Simulation summary

formula, space group, functional, result
Ta2NbB2, P4/mbm, r2SCAN, worst-axis ρ_0λ 17.8 ×10⁻¹⁶ Ω m²
ScNa₃Si₂O₇, "Pnma, no. 62", r2SCAN, E_hull 0.0 meV atom⁻¹; E_coh 5.69 eV per atom; mass density 2.88 g cm⁻³